Computed values

| compound | case | theory | remark | ΔE_seg for the preferred segregation site, vs an interstitial site in bulk RuAl (<0 = bound) [eV] |
|---|---|---|---|---|
| interstitial N at the coincidence interface of RuAl(110) with O-terminated α-quartz SiO2(0001) | one solute atom per 1.26 nm², matched at 10:6 surface cells, rotated by 0°, SiO2 strained by 1.1% and -1% | r2SCAN | not checked against measurements; an idealized interface, with no sites tried inside the SiO2; the partner has distorted; may not be fully relaxed; the host has moments that may be an artifact; the interface was relaxed in a higher electronic state | -1.53 |